Computed values

At the r2SCAN+rVV10 level, PtIrS4 (space group C2/m) shows a reflectivity at 450 nm of 42 %, a reflectivity at 550 nm of 39 %, a reflectivity at 633 nm of 34 % and a reflectivity at 650 nm of 34 %. At the r2SCAN meta-GGA level, rhombohedral FeNiCu₂ (space group R3m, no. 160) shows a Fe 3d orbital occupancy per atom of 6.7, a mean energy of the filled iron 3d states measured from the Fermi level of -2.89 eV, a Ni 3d orbital occupancy per atom of 8.8, a mean energy of the filled nickel 3d states measured from the Fermi level of -2.17 eV, a Cu 3d orbital occupancy per atom of 9.8 and a mean energy of the filled copper 3d states measured from the Fermi level of -3.09 eV.